Calculated properties

crystal & symmetry & system & functional & orientation-averaged phonon thermal conductivity at 300 K from r²SCAN Boltzmann transport calculations [W/(m K)] & minimum over directions of the lattice thermal conductivity κ_l at 300 K from r2SCAN Boltzmann transport [W/(m K)] & lattice thermal conductivity anisotropy ratio κ_max/κ_min at 300 K (BTE, r2SCAN) & r2SCAN BTE mode-averaged phonon linewidth normalized by frequency at 300 K [%] & fractional contribution of intermode tunnelling to κ_ph at T = 300 K from the phonon Boltzmann equation in r2SCAN [%] & lattice thermal conductivity κ_L at 300 K with 20 nm grains (r2SCAN) [W/(m K)] \\
\hline
La2Sn2O7 & Fd-3m & temperature: 300, grain: 20 & Boltzmann equation in r²SCAN & 6.98 & 6.98 & 1.00 & 2.2 & 6 & 2.3 \\